DFT results

HSE06-D3(BJ)//r2SCAN+rVV10 predicts that the reaction Y-O-H* + Hf(NMe2)4 → Y-O-Hf(NMe2)3* + HNMe2 (next cycle's ligand exchange; following O-H* + YCp3 → O-Y(C5H5)2* + CpH and then O-Y(C5H5)2* + H2O → O-Y(C5H5)(OH)* + CpH and then O-Y(C5H5)(OH)* + H2O → O-Y(OH)2* + CpH; the grafted Y is bonded to three O and one OH of the surface) on α-cristobalite SiO2(101) with 4.9 single silanols per nm² (1.63 nm² cell) (remark: not checked against measurements; a surface group had already gained or lost an atom, unlike in the equation; includes a rearrangement after desorption; other bonds change too; the reference surface relaxed to a lower form; the starting fragment isn't quite the equation's) has a desorption energy of the gaseous product of -0.63 eV.